We ran OFR2 on V₄Mo₃Ir in P4/mmm and found that its density of states within about 0.2 eV of the Fermi level is 0.874 states/eV per atom.

We ran HSE06 on CrPt in Pmma (remark: not the ground state; doubtful) and found that its density of states within about 0.2 eV of the Fermi level is 0.385 states/eV per atom and its mean Fermi velocity is 6.696 10⁵ m/s.

We ran r2SCAN+rVV10 on HfV₄Mo in Cmmm (in the unit cell of TiV₄Mo) and found that its density of states within about 0.2 eV of the Fermi level is 1.102 states/eV per atom.

When Ru₃Sn₄ in R3̄m is calculated with r²SCAN, the density of states within about 0.2 eV of the Fermi level is 0.552 states/eV per atom, the shear modulus (Hill average) is 51.41 GPa, the Young's modulus (Hill average) is 138.6 GPa, the elastic constant C11 is 224.8 GPa, the elastic constant C12 is 109.8 GPa and the elastic constant C13 is 116.5 GPa.

When Mn₆ZnGeN₂ in P4/mmm is calculated with LDA, the density of states within about 0.2 eV of the Fermi level is 0.740 states/eV per atom, the spin polarisation near the Fermi level is -15.88 % and the largest spin moment on one atom is 1.044 μB.

When NbMo₅ in P3̄m1 is calculated with rev-vdW-DF2, the density of states within about 0.2 eV of the Fermi level is 0.537 states/eV per atom.

We ran GGA-PBEsol on Ba₂Pt₃CuSn₄ in P4̄m2 (under uniaxial strain of +1.5% in the [001] direction) and found that its density of states within about 0.2 eV of the Fermi level is 0.511 states/eV per atom, its energy relative to the unstrained cell is 1.284 meV/atom and its uniaxial stress, positive in tension is 1.135 GPa.

We ran rVV10 on SbS₂H in R3m and found that its density of states within about 0.2 eV of the Fermi level is 0.716 states/eV per atom and its mean Fermi velocity is 4.111 10⁵ m/s.

When YZnGa in Imm2 is calculated with GGA-PBEsol, the density of states within about 0.2 eV of the Fermi level is 0.632 states/eV per atom and the energy relative to the P63/mmc structure is 5.86 meV/atom.

We ran r²SCAN on LaRh₂O₆ in P3̄1m (+1.2% biaxial strain parallel to (101̄0)) and found that its density of states within about 0.2 eV of the Fermi level is 0.280 states/eV per atom, its spin polarisation near the Fermi level is -82.60 %, its largest spin moment on one atom is 0.815 μB, its energy relative to the unstrained cell is 1.869 meV/atom and its mean in-plane stress, positive in tension is 2.094 GPa.

When CuGa₂S₄ in P3̄m1 (in the unit cell of CrGa₂S₄) is calculated with rVV10+SOC, the density of states within about 0.2 eV of the Fermi level is 0.417 states/eV per atom.

We ran rSCAN on FeTa2Ga2 in P4/mbm and found that its density of states within about 0.2 eV of the Fermi level is 0.435 states/eV per atom, its spin polarisation near the Fermi level is -5.18 % and its largest spin moment on one atom is 2.653 μB.